r2SCAN+D3(BJ) run on wolframite-type ScTaO4, Nb_{Sc} defect, 1 out of 4 finished: net spin moment of the cell = 2 μB, largest spin moment on one atom = 1.031 μB
DFT (LDA) run on orthorhombic CuSn2 (001) [#62], d_slab = 11.7 Å finished: work function = 4.75 eV
HISS run on SrMnF6 [R-3m], S substituting for F, 1 in 24 finished: largest spin moment on one atom = 2.910 μB
DFT-r2SCAN run on rhombohedral MgIrZn2O6 [#146] finished: density of states within about 0.4 eV of the Fermi level = 0.546 states/eV per atom
PET-MAD-S 1.6 (machine-learned potential) run on monoclinic SnGe5C2 [#8], Al_{C} defect (next to 2 Ge and 2 Sn), 1 out of 8 finished: substitution energy = -0.05 eV
MACE-MPA-0 (machine-learned potential) run on orthorhombic Zr2Zn3 (001) [#63], d_slab = 8.4 Å finished: surface energy = 1.53 J/m2
DFT-HSE06 run on tetragonal Nb2MoGa2 [#127], H_{i}⁰ defect, pure-element reservoirs, 30-atom supercell (remark: doubtful: it includes the strain energy of another functional's geometry) finished: formation energy = -0.41 eV
DFT-PBEsol run on monoclinic KV5S8 [#12], v_{V}⁰ defect (site 3 of 3), cell size N_atoms = 28 finished: density of states within about 0.4 eV of the Fermi level = 0.578 states/eV per atom, net spin moment of the cell = 0.000 μB, largest spin moment on one atom = 0.000 μB
DFT-PBEsol run on Zr10FeSb5 [C2], Sc substituting for Zr (6-fold site), 1 in 20 finished: density of states within about 0.4 eV of the Fermi level = 0.848 states/eV per atom, spin polarisation near the Fermi level = 0.50 %, largest spin moment on one atom = 1.668 μB
DFT (LDA) run on tetragonal ZrVCu2Ge4 [#99], Ga_{Ge} defect (next to 4 Cu and 4 V), 1 out of 16 finished: density of states within about 0.4 eV of the Fermi level = 0.366 states/eV per atom
HSE12 run on monoclinic Zr2Sn2S7Se [#6], 2D slab, 1-layer-thick film finished: electron affinity = 5.94 eV
DFT-HSE06 run on Mo2SeTe3, Mo_{Se}⁰ defect in a sheet, cell size N_atoms = 36 finished: density of states within about 0.4 eV of the Fermi level = 0.236 states/eV per atom